Al2 Ga1 In3 N6 (No. 8), C_N (site 4 of 4), sublattice concentration 1/24 | PBE+D3(BJ) (remark: doubtful: it includes the strain energy of another functional's geometry) | substitution energy 3.76 eV
wurtzite zinc telluride, (10-10) face, 15.1 Å thick film | WC (remark: doubtful: it includes the strain energy of another functional's geometry) | surface energy 0.36 J/m2; vs lab value: ZnTe (F-43m): surface energy 0.56 J/m² ((110) face, fracture energy, fracture experiments)
Mo1 Re1 Se4 (No. 8), sheet, thickness 1 layer | DFT (LDA) | work function 4.55 eV
molybdenum mononitride (MoN) (No. 194), B_i[0], 32-atom simulation cell, N-rich chemical potentials | DFT (r2SCAN) | formation energy 3.36 eV